| compound | space group | system | theory | shortest distance from Ar to the nearest Ar [Å] | shortest distance from Ar to the nearest Mo [Å] | shortest distance from Mo to the nearest Mo [Å] |
|---|---|---|---|---|---|---|
| molybdenum | Im-3m, #229 | Ar randomly substituted for Mo, 6.0 per 100 lattice sites | GGA-PBEsol | 2.56 | 2.41 | 2.40 |